Computed values

* sublimation 1/2 Ga2(C6H14NO)2(Me)4(s) → GaC8H20NO(g) (C6H14NO has SMILES CNCC(C)(C)C[O-]), molecular crystal, space group P21/c, 2 formula units per primitive cell, hypothetical packing copied from the Al analogue: r²SCAN-D4//rev-vdW-DF2 (remark: the same calculation in rev-vdW-DF2 missed its lab check on differences between like compounds) E<sub>sub</sub> (no ZPE or thermal corrections) 105.1 kJ mol⁻¹, ΔH<sub>subl</sub> at 298 K (est., static energy less 2RT) 100.2 kJ mol⁻¹
* solid W(C8H10)(CO)3 (C8H10 has SMILES Cc1cccc(C)c1), molecular crystal, space group P21/m, 2 formula units per primitive cell, hypothetical packing copied from the Cr analogue: PBE0-D4//rev-vdW-DF2 (remark: the same calculation in rev-vdW-DF2 missed its lab check on differences between like compounds) E<sub>sub</sub> (no ZPE or thermal corrections) 110.2 kJ mol⁻¹, enthalpy of sublimation at 298 K 104.3 kJ mol⁻¹, D4 term of the sublimation energy excluding zero-point and thermal effects 91.1 kJ mol⁻¹
* sublimation Al2(C12H26N2O2)2(Me)2(s) → Al2(C12H26N2O2)2(Me)2(g) (C12H26N2O2 has SMILES CN(C)CCN(CC(C)(C)[O-])CC(C)(C)[O-]), molecular crystal, space group P21/c, 2 formula units per primitive cell: PBE0-D4//rev-vdW-DF2 (remark: the same calculation in rev-vdW-DF2 missed its lab check on differences between like compounds) E<sub>sub</sub> (no ZPE or thermal corrections) 143.8 kJ mol⁻¹, ΔH<sub>subl</sub> at 298 K (est., static energy less 2RT) 138.8 kJ mol⁻¹, D4 term of the sublimation energy excluding zero-point and thermal effects 162.7 kJ mol⁻¹
* sublimation Al3(NMe2)3H6(s) → Al3(NMe2)3H6(g), molecular crystal, space group P21/c, 4 formula units per primitive cell: PBE0-D4//rev-vdW-DF2 (remark: the same calculation in rev-vdW-DF2 missed its lab check on differences between like compounds) E<sub>sub</sub> (no ZPE or thermal corrections) 93.6 kJ mol⁻¹, enthalpy of sublimation at 298 K 89.9 kJ mol⁻¹, D4 term of the sublimation energy excluding zero-point and thermal effects 80.9 kJ mol⁻¹
* solid Sn(C7H5O2)(Me)3 (C7H5O2 has SMILES O=c1cccccc1[O-]), molecular crystal, space group P21/c, 4 formula units per primitive cell: r²SCAN-D4//rev-vdW-DF2 (remark: the same calculation in rev-vdW-DF2 missed its lab check on differences between like compounds) E<sub>sub</sub> (no ZPE or thermal corrections) 97.4 kJ mol⁻¹, ΔH<sub>subl</sub> at 298 K (est., static energy less 2RT) 92.5 kJ mol⁻¹, D4 term of the sublimation energy excluding zero-point and thermal effects 58.5 kJ mol⁻¹
* solid Ga(C14H28NSi3)(Et)2 (C14H28NSi3 has SMILES C[Si](C)(C)[C-]([Si](C)(C)C)[Si](C)(C)c1ccccn1), molecular crystal, space group P-1, 2 formula units per primitive cell, hypothetical packing copied from the Al analogue: r²SCAN+rVV10//rev-vdW-DF2 (remark: the same calculation in rev-vdW-DF2 missed its lab check on differences between like compounds) E<sub>sub</sub> (no ZPE or thermal corrections) 136.6 kJ mol⁻¹, ΔH<sub>subl</sub> at 298 K (est., static energy less 2RT) 131.7 kJ mol⁻¹
* sublimation Ir2(cod)2(OEt)2(s) → Ir2(cod)2(OEt)2(g), molecular crystal, space group P2/c, 2 formula units per primitive cell: PBE0-D4//rev-vdW-DF2 (remark: the same calculation in rev-vdW-DF2 missed its lab check on differences between like compounds) E<sub>sub</sub> (no ZPE or thermal corrections) 134.0 kJ mol⁻¹, ΔH<sub>subl</sub> at 298 K (est., static energy less 2RT) 129.0 kJ mol⁻¹, D4 term of the sublimation energy excluding zero-point and thermal effects 157.5 kJ mol⁻¹
* solid Zn(tBu)2, molecular crystal, space group Pnma, 4 formula units per primitive cell: rev-vdW-DF2 (remark: this method missed its lab check on differences between like compounds; this functional's sublimation energies depend on the pseudopotentials) E<sub>sub</sub> (no ZPE or thermal corrections) 75.2 kJ mol⁻¹, enthalpy of sublimation at 298 K 70.9 kJ mol⁻¹, ΔE (crystal → unrelaxed gas-phase molecules) 75.8 kJ mol⁻¹, intramolecular energy change on going from the crystal conformation to the relaxed gas-phase conformation -0.6 kJ mol⁻¹
* solid Cu(C7H11N2)(C6H12) (C7H11N2 has SMILES CC([NH-])=CC1=NCCC1, C6H12 has SMILES C=CC(C)(C)C), molecular crystal, space group P212121, 4 formula units per primitive cell: r²SCAN+rVV10//rev-vdW-DF2 (remark: the same calculation in rev-vdW-DF2 missed its lab check on differences between like compounds) E<sub>sub</sub> (no ZPE or thermal corrections) 117.7 kJ mol⁻¹, ΔH<sub>subl</sub> at 298 K (est., static energy less 2RT) 112.7 kJ mol⁻¹
* solid Sn(C10H21N2)(hmds) (C10H21N2 has SMILES CC(C)(C)N=CC[N-]C(C)(C)C), molecular crystal, space group P-1, 2 formula units per primitive cell, an ordered model of a disordered crystal: r²SCAN-D4//rev-vdW-DF2 (remark: the same calculation in rev-vdW-DF2 missed its lab check on differences between like compounds) E<sub>sub</sub> (no ZPE or thermal corrections) 118.3 kJ mol⁻¹, ΔH<sub>subl</sub> at 298 K (est., static energy less 2RT) 113.3 kJ mol⁻¹, D4 term of the sublimation energy excluding zero-point and thermal effects 82.1 kJ mol⁻¹
* solid Hf(hmds)(C5H5)Cl2, molecular crystal, space group P-1, 2 formula units per primitive cell, hypothetical packing copied from the Ti analogue: r²SCAN-D4//rev-vdW-DF2 (remark: the same calculation in rev-vdW-DF2 missed its lab check on differences between like compounds) E<sub>sub</sub> (no ZPE or thermal corrections) 104.0 kJ mol⁻¹, ΔH<sub>subl</sub> at 298 K (est., static energy less 2RT) 99.0 kJ mol⁻¹, D4 term of the sublimation energy excluding zero-point and thermal effects 67.7 kJ mol⁻¹
* solid Zr(C8H16NO)4 (C8H16NO has SMILES CC(C)N=C([O-])C(C)(C)C), molecular crystal, space group Cc, 2 formula units per primitive cell: r²SCAN+rVV10//rev-vdW-DF2 (remark: the same calculation in rev-vdW-DF2 missed its lab check on differences between like compounds) E<sub>sub</sub> (no ZPE or thermal corrections) 166.6 kJ mol⁻¹, enthalpy of sublimation at 298 K 163.2 kJ mol⁻¹
* sublimation Ga2(hmds)2(Me)2(NH2)2(s) → Ga2(hmds)2(Me)2(NH2)2(g), molecular crystal, space group P21/c, 2 formula units per primitive cell: r²SCAN+rVV10//rev-vdW-DF2 (remark: the same calculation in rev-vdW-DF2 missed its lab check on differences between like compounds) E<sub>sub</sub> (no ZPE or thermal corrections) 155.5 kJ mol⁻¹, ΔH<sub>subl</sub> at 298 K (est., static energy less 2RT) 150.5 kJ mol⁻¹
* solid Hf(C8H14NO2)2(OtBu)2 (C8H14NO2 has SMILES CC1(C)COC(C(C)(C)[O-])=N1), molecular crystal, space group P21/c, 4 formula units per primitive cell: r²SCAN+rVV10//rev-vdW-DF2 (remark: the same calculation in rev-vdW-DF2 missed its lab check on differences between like compounds) E<sub>sub</sub> (no ZPE or thermal corrections) 143.6 kJ mol⁻¹, ΔH<sub>subl</sub> at 298 K (est., static energy less 2RT) 138.6 kJ mol⁻¹
* solid Nb(C9H20N3)(NMe2)4 (C9H20N3 has SMILES CCN=C([N-]C(C)(C)C)N(C)C), molecular crystal, space group P21/c, 4 formula units per primitive cell, hypothetical packing copied from the Ta analogue: rev-vdW-DF2 (remark: this method missed its lab check on differences between like compounds; this functional's sublimation energies depend on the pseudopotentials) E<sub>sub</sub> (no ZPE or thermal corrections) 125.1 kJ mol⁻¹, enthalpy of sublimation at 298 K 122.5 kJ mol⁻¹, ΔE (crystal → unrelaxed gas-phase molecules) 129.2 kJ mol⁻¹, intramolecular energy change on going from the crystal conformation to the relaxed gas-phase conformation -4.1 kJ mol⁻¹
* solid Si6Cl12 (SMILES Cl[Si]1(Cl)[Si](Cl)(Cl)[Si](Cl)(Cl)[Si](Cl)(Cl)[Si](Cl)(Cl)[Si]1(Cl)Cl), molecular crystal, space group C2/c, 2 formula units per primitive cell: rev-vdW-DF2 (remark: this method missed its lab check on differences between like compounds; this functional's sublimation energies depend on the pseudopotentials) E<sub>sub</sub> (no ZPE or thermal corrections) 112.4 kJ mol⁻¹, enthalpy of sublimation at 298 K 107.5 kJ mol⁻¹, ΔE (crystal → unrelaxed gas-phase molecules) 115.5 kJ mol⁻¹, intramolecular energy change on going from the crystal conformation to the relaxed gas-phase conformation -3.1 kJ mol⁻¹